| formula | space group | system | functional | remark | CBM effective mass [m_0] |
|---|---|---|---|---|---|
| Ge2SnN4 | R3m | - | PBE | - | 0.12 |
| Sr2ZrTiO6 | Amm2 | at 6 GPa | PBEsol | doubtful | 1.69 |